1. single adatom of Ir at a step of type A (square microfacet) on Os(0001): transition-state theory on r2SCAN+rVV10 (remark: this method missed its lab check on barriers) terrace hopping rate per path at 25 °C 0.42 s⁻¹, terrace hopping rate per path at 100 °C 160 s⁻¹, terrace hopping rate per path at 250 °C 140000 s⁻¹, terrace hopping rate per path at 400 °C 6.2e+06 s⁻¹
2. one adsorbed gold atom at a step with a triangular microfacet (B type) on the (111) surface of rhodium: transition-state theory on PBEsol (remark: the same calculation in r2SCAN+rVV10 missed its lab check on barriers) terrace hopping rate per path at 25 °C 4.2e+09 s⁻¹, terrace hopping rate per path at 100 °C 1.3e+10 s⁻¹, terrace hopping rate per path at 250 °C 4.7e+10 s⁻¹